First-principles data

compound & space group & method & result \\
\hline
MnPt14Cu & P4/mmm & r2SCAN & NN Pt–Cu separation 2.73 Å; Pt–Pt nearest-neighbor distance 2.73 Å; NN Mn–Pt separation 2.74 Å \\
scandium manganese aluminum silicide (Sc$_3$Mn$_3$Al$_7$Si$_5$) & P6$_3$/mmc, hexagonal & r2SCAN & ħω_p (intraband, unscreened) 1.38 eV; lowest of the three principal unscreened plasma energies 1.25 eV; lowest plasmon energy ħω_pl 18.18 eV; fraction of incident sunlight absorbed by an opaque specimen 44 %; T$_{lum}$ (film thickness 10 nm) 19 %; width of the hyperbolic region 0.00 eV \\
Sr2RhGa2 & C2/m & r2SCAN & interband ε$_2$ at 3 eV 6.5; interband ε$_2$ at 5 eV 2.8 \\
C$_{14}$H$_{16}$CoN$_6$O$_4$S$_2$ & P$\bar{1}$, triclinic & r²SCAN+rVV10 & band gap pressure coefficient -0.2 meV/GPa; calculated band gap volume deformation potential 0.00 eV; calculated dE_g^dir/d ln V 0.20 eV; logarithmic derivative of the magnetic moment with respect to volume -0.02; modulus of hydrostatic compression 14.4 GPa \\